When the aqueous conversion of [Y(C2H6O7P2)(H2O)7]⁺ (capped square antiprismatic, singlet, ligand bound by 2 phosphoryl O, protonated at alcohol O and phosphoryl O ×2) to [Y(C2H6O7P2)(H2O)6]⁺ (square antiprismatic, singlet, ligand bound by 2 phosphoryl O, protonated at alcohol O and phosphoryl O ×2) (balanced by liquid water; ligand, in any protonation state: 1-hydroxyethane-1,1-diphosphonate) is calculated with PBE0-D3(BJ)/SMD//B3LYP-D4 with no outer waters (remark: not checked against measurements), the ΔG°(25 °C) is -17.0 kJ mol⁻¹. When the aqueous conversion of [Ti(C4H4O6)(H2O)4]⁺ (octahedral, doublet, ligand bound by 1 alcohol O and 1 carboxyl O, protonated at alcohol O and carboxyl O) to [Ti(C4H4O6)(H2O)5]⁺ (pentagonal bipyramidal, doublet, ligand bound by 1 alcohol O and 1 carboxyl O, protonated at alcohol O and carboxyl O) (balanced by liquid water; ligand, in any protonation state: L-tartrate) is calculated with ωB97M-V/SMD//B3LYP-D4 with no outer waters (remark: not checked against measurements), the ΔG°(25 °C) is 22.7 kJ mol⁻¹. When the aqueous conversion of [V(C2H4O2)(OH)(H2O)4]²⁺ (octahedral, triplet, ligand bound by 1 carboxyl O, protonated at carboxyl O) to [V(C2H3O2)(H2O)5]²⁺ (capped trigonal prismatic, triplet, ligand bound by 2 carboxyl O) (balanced by liquid water; ligand, in any protonation state: acetate) is calculated with PBE0-D3(BJ)/SMD//B3LYP-D4 with no outer waters (remark: not checked against measurements), the ΔG°(25 °C) is 13.5 kJ mol⁻¹. When the aqueous conversion of [MoO3(HPO4)]²⁻ (tetrahedral, singlet, ligand bound by 1 phosphoryl O, protonated at phosphoryl O) to [MoO3(HPO4)(H2O)]²⁻ (octahedral, singlet, ligand bound by 2 phosphoryl O, protonated at phosphoryl O) (balanced by liquid water; ligand, in any protonation state: phosphate) is calculated with LC-ωPBE-D3(BJ)/SMD//B3LYP-D4 with no outer waters (remark: not checked against measurements), the ΔG°(25 °C) is 23.3 kJ mol⁻¹. We ran ωB97M-V/SMD//B3LYP-D4 with 12 explicit outer waters and a learned potential's vibrations on the aqueous conversion of [Mg(C6H4O2)(OH)(H2O)2]⁻ (trigonal bipyramidal, singlet, ligand bound by 2 phenolic O) to [Mg(C6H4O2)(OH)(H2O)4]⁻ (octahedral, singlet, ligand bound by 1 phenolic O) (balanced by liquid water; ligand, in any protonation state: catecholate) (remark: not checked against measurements; unsure by about 10 kJ/mol) and found that its ΔG°(25 °C) is 7.0 kJ mol⁻¹. When the aqueous conversion of [Cd(C3H4N2)2(H2O)4]²⁺ (octahedral, singlet, ligand bound by 2 ring N, protonated at ring N ×2) to [Cd(C3H4N2)2(H2O)3]²⁺ (trigonal bipyramidal, singlet, ligand bound by 2 ring N, protonated at ring N ×2) (balanced by liquid water; ligand, in any protonation state: imidazole) is calculated with r²SCAN-D4/SMD//B3LYP-D4 with no outer waters (remark: not checked against measurements), the ΔG°(25 °C) is 8.0 kJ mol⁻¹. We ran LC-ωPBE-D3(BJ)/SMD//B3LYP-D4 with no outer waters on the aqueous conversion of [Mn(C5H7O2)(OH)(H2O)2] (distorted trigonal bipyramidal, sextet, ligand bound by 2 carbonyl O) to [Mn(C5H7O2)(OH)(H2O)] (tetrahedral, sextet, ligand bound by 2 carbonyl O) (balanced by liquid water; ligand, in any protonation state: acetylacetonate) (remark: not checked against measurements) and found that its ΔG°(25 °C) is 0.8 kJ mol⁻¹. We ran ωB97M-V/SMD//B3LYP-D4 with 12 explicit outer waters and a learned potential's vibrations on the aqueous conversion of [Cr(C2HO4)(H2O)4]²⁺ (octahedral, quartet, ligand bound by 2 carboxyl O, protonated at carboxyl O) to [Cr(C2HO4)(H2O)5]²⁺ (octahedral, quartet, ligand bound by 1 carboxyl O, protonated at carboxyl O) (balanced by liquid water; ligand, in any protonation state: oxalate) (remark: not checked against measurements; unsure by about 10 kJ/mol) and found that its ΔG°(25 °C) is 15.0 kJ mol⁻¹. When the aqueous conversion of [Ce(H3SiO4)(OH)(H2O)6]²⁺ (square antiprismatic, singlet, ligand bound by 1 O, protonated at O ×3) to [Ce(H3SiO4)(OH)(H2O)4]²⁺ (octahedral, singlet, ligand bound by 1 O, protonated at O ×3) (balanced by liquid water; ligand, in any protonation state: silicate) is calculated with PBE0-D3(BJ)/SMD//B3LYP-D4 with no outer waters (remark: not checked against measurements), the ΔG°(25 °C) is 0.4 kJ mol⁻¹. We ran LC-ωPBE-D3(BJ)/SMD//B3LYP-D4 with no outer waters on the aqueous conversion of [As(C2O4)(OH)2]⁻ (seesaw, singlet, ligand bound by 2 carboxyl O) to [As(C2O4)(OH)2]⁻ (trigonal pyramidal, singlet, ligand bound by 1 carboxyl O) (ligand, in any protonation state: oxalate) (remark: not checked against measurements) and found that its ΔG°(25 °C) is 2.9 kJ mol⁻¹. When the aqueous conversion of [Zr(C4H2O4)(OH)2(H2O)2] (octahedral, singlet, ligand bound by 2 carboxyl O) to [Zr(C4H2O4)(OH)2(H2O)5] (square antiprismatic, singlet, ligand bound by 1 carboxyl O) (balanced by liquid water; ligand, in any protonation state: maleate) is calculated with ωB97M-V/SMD//B3LYP-D4 with 12 explicit outer waters and a learned potential's vibrations (remark: not checked against measurements; unsure by about 10 kJ/mol), the ΔG°(25 °C) is 20.0 kJ mol⁻¹. We ran ωB97M-V/SMD//B3LYP-D4 with 12 explicit outer waters and a learned potential's vibrations on the aqueous conversion of [Ba(C3H2O4)(H2O)6] (dodecahedral, singlet, ligand bound by 2 carboxyl O) to [Ba(C3H2O4)(H2O)7] (capped square antiprismatic, singlet, ligand bound by 2 carboxyl O) (balanced by liquid water; ligand, in any protonation state: malonate) (remark: not checked against measurements; unsure by about 10 kJ/mol) and found that its ΔG°(25 °C) is 1.0 kJ mol⁻¹. We ran r²SCAN-D4/SMD//B3LYP-D4 with no outer waters on the aqueous conversion of [La(H3SiO4)2(H2O)6]⁺ (square antiprismatic, singlet, ligand bound by 2 O, protonated at O ×6) to [La(H3SiO4)2(H2O)5]⁺ (capped octahedral, singlet, ligand bound by 2 O, protonated at O ×6) (balanced by liquid water; ligand, in any protonation state: silicate) (remark: not checked against measurements) and found that its ΔG°(25 °C) is 7.3 kJ mol⁻¹. When the aqueous conversion of [TaO(C9H6NO)(OH)3]⁻ (distorted octahedral, singlet, ligand bound by 1 phenolic O and 1 ring N) to [Ta(C9H6NO)(OH)5]⁻ (octahedral, singlet, ligand bound by 1 phenolic O) (balanced by liquid water; ligand, in any protonation state: 8-hydroxyquinolinate) is calculated with PBE0-D3(BJ)/SMD//B3LYP-D4 with no outer waters (remark: not checked against measurements), the ΔG°(25 °C) is 34.7 kJ mol⁻¹. When the aqueous conversion of [Mn(CH2N5)(OH)(H2O)4] (distorted octahedral, sextet, ligand bound by 1 ring N) to [Mn(CH2N5)(OH)(H2O)3] (trigonal bipyramidal, sextet, ligand bound by 1 ring N) (balanced by liquid water; ligand, in any protonation state: 5-aminotetrazolate) is calculated with r²SCAN-D4/SMD//B3LYP-D4 with no outer waters (remark: not checked against measurements), the ΔG°(25 °C) is -7.6 kJ mol⁻¹. We ran LC-ωPBE-D3(BJ)/SMD//B3LYP-D4 with no outer waters on the aqueous conversion of [WO(C4H4O6)(OH)(H2O)] (distorted square pyramidal, doublet, ligand bound by 1 alcohol O and 1 carboxyl O, protonated at alcohol O and carboxyl O) to [W(C4H4O6)(OH)3(H2O)] (octahedral, doublet, ligand bound by 1 alcohol O and 1 carboxyl O, protonated at alcohol O and carboxyl O) (balanced by liquid water; ligand, in any protonation state: L-tartrate) (remark: not checked against measurements) and found that its ΔG°(25 °C) is 19.8 kJ mol⁻¹.